Simulation summary

Task: estimate the HSE06 (partly with r2SCAN force constants) + T-matrix and Boltzmann transport result for a Fe substitutional on Ga in GaInZnO4 (R3m) (ordered model, charge +1, 4 unpaired electrons, no free-carrier scattering, 1e20 defects/cm³, averaged over directions) (remark: the same calculation in r2SCAN missed its lab check on dopants that give free carriers; the defect's scattering is probably a little low; leaves out scattering by the defect's spin or reorientation; the change in the bonds probably reaches beyond the atoms calculated; the real, disordered material conducts heat much less well; probably a little high, from the phonon mesh).
Answer: reduction in lattice thermal conductivity at 300 K 4.0 % and excess thermal resistivity at 300 K 1.6 m K/kW

Q: What does PBEsol (partly with r2SCAN force constants) + T-matrix and Boltzmann transport give for an Al substitutional on C in β-SiC (charge +3, 2 unpaired electrons, Al relaxed off the site, like an interstitial beside a vacancy, no free-carrier scattering, 1e20 defects/cm³) (remark: the same calculation in r2SCAN missed its lab check on dopants that give free carriers; the defect's scattering is probably a little low; leaves out scattering by the defect's spin or reorientation; may not be converged in the phonon mesh; from a small supercell, whose images affect the defect strongly)?
A: The reduction in lattice thermal conductivity at 300 K is 68 % and the excess thermal resistivity at 300 K is 4.4 m K/kW.

Q: What does HSE06 (partly with r2SCAN force constants) + T-matrix and Boltzmann transport give for a Hf substitutional in diamond (C) (neutral, 1e20 defects/cm³) (remark: the same calculation in r2SCAN missed its lab check; from a small supercell, whose images affect the defect strongly)?
A: The reduction in lattice thermal conductivity at 300 K is 86 % and the excess thermal resistivity at 300 K is 2.3 m K/kW.

Q: What does HSE06 (partly with r2SCAN force constants) + T-matrix and Boltzmann transport give for Ba on Al's site in α-Al2O3 (R-3c) (charge -1, Ba relaxed off the site, no free-carrier scattering, 1e20 defects/cm³, averaged over directions) (remark: the same calculation in r2SCAN missed its lab check on dopants that give free carriers; the defect's scattering is probably a little low)?
A: The reduction in lattice thermal conductivity at 300 K is 34 % and the excess thermal resistivity at 300 K is 14 m K/kW.

Q: What does PBEsol (partly with r2SCAN force constants) + T-matrix and Boltzmann transport give for a Si substitutional on Ga in GaAs (charge +1, no free-carrier scattering, 1e20 defects/cm³) (remark: the same calculation in r2SCAN missed its lab check on dopants that give free carriers; the defect's scattering is probably a little low)?
A: The reduction in lattice thermal conductivity at 300 K is 15 % and the excess thermal resistivity at 300 K is 4.9 m K/kW.

Q: What does HSE06 (partly with r2SCAN force constants) + T-matrix and Boltzmann transport give for an As substitutional on B in cubic BP (neutral, 1e20 defects/cm³) (remark: the same calculation in r2SCAN missed its lab check; rough, as its electronic state depends on the k-points; the force constants are rough)?
A: The reduction in lattice thermal conductivity at 300 K is 73 % and the excess thermal resistivity at 300 K is 5.0 m K/kW.

Q: What does HSE06 (partly with r2SCAN force constants) + T-matrix and Boltzmann transport give for interstitial H in zinc-blende InP (F-43m) (charge +1, no free-carrier scattering, 1e20 defects/cm³) (remark: the same calculation in r2SCAN missed its lab check on dopants that give free carriers; the defect's scattering is probably a little low; rough, as an atom is too loosely held to be harmonic)?
A: The reduction in lattice thermal conductivity at 300 K is 67 % and the excess thermal resistivity at 300 K is 28 m K/kW.

Q: What does r2SCAN + T-matrix and Boltzmann transport give for an O substitutional in Si (neutral, O relaxed off the site, like an interstitial beside a vacancy, 1e20 defects/cm³) (remark: this method missed its lab check)?
A: The reduction in lattice thermal conductivity at 300 K is 69 % and the excess thermal resistivity at 300 K is 13 m K/kW.

Q: What does PBEsol (partly with r2SCAN force constants) + T-matrix and Boltzmann transport give for a Li substitutional on Si in beta-Si3N4 (charge -3, no free-carrier scattering, 1e20 defects/cm³, averaged over directions) (remark: the same calculation in r2SCAN missed its lab check on dopants that give free carriers; the defect's scattering is probably a little low; this method makes the pure crystal's conductivity far too high; a defect's relative effect may be much too large)?
A: The reduction in lattice thermal conductivity at 300 K is 49 %.

Q: What does r2SCAN + T-matrix and Boltzmann transport give for an O substitutional on As in AlAs (charge +1, O relaxed off the site, no free-carrier scattering, 1e20 defects/cm³) (remark: this method missed its lab check on dopants that give free carriers; the defect's scattering is probably a little low)?
A: The reduction in lattice thermal conductivity at 300 K is 67 % and the excess thermal resistivity at 300 K is 21 m K/kW.

Q: What does r2SCAN + T-matrix and Boltzmann transport give for a Be substitutional on Mg in MgO (neutral, Be relaxed off the site, 1e20 defects/cm³) (remark: this method missed its lab check)?
A: The reduction in lattice thermal conductivity at 300 K is 19 % and the excess thermal resistivity at 300 K is 4.3 m K/kW.